According to DD-PBE0 on HSE06 geometries, a complex of the N self-interstitial and a substitutional Mn impurity at the Ga site in GaN (charge -1, spin 2, about Cs symmetry, nucleus: Ga with 4 N at 1.89 to 1.96 Å, 3.21 Å from the atom with the most spin, mean of 2 alike) (remark: the isotropic part lacks core polarization) has an isotropic ⁶⁹Ga hyperfine coupling a of 9.13 MHz and an axial ⁶⁹Ga hyperfine coupling b (A∥ = a + 2b) of 0.49 MHz.
At the PBEsol on HSE06 geometries level, a substitutional C impurity at the O site in monoclinic Ga2O3 (charge -1, spin 1/2, on the O site with 3 Ga at a mean 1.87 Å, about Cs symmetry, nucleus: Ga with 4 O at 1.84 to 1.85 Å, 3.36 Å from the atom with the most spin, mean of 2 alike) (remark: the isotropic part lacks core polarization) shows an isotropic ⁶⁹Ga hyperfine coupling a of -3.46 MHz and an axial ⁶⁹Ga hyperfine coupling b (A∥ = a + 2b) of 0.29 MHz.
According to r2SCAN on HSE06 geometries, Ga on As's site next to N on As's site in zinc-blende GaAs in F-43m (charge 0, spin 1, about Cs symmetry, nucleus: Ga with 3 As at 2.44 to 2.45 Å and 1 Ga at 2.59 Å, 2.59 Å from the atom with the most spin, mean of 2 alike) (remark: the ground state is unsure; the isotropic part lacks core polarization; in a test radical the isotropic part was over 25% off the all-electron value) has an isotropic ⁶⁹Ga hyperfine coupling a of 150 MHz and an axial ⁶⁹Ga hyperfine coupling b (A∥ = a + 2b) of 35.1 MHz.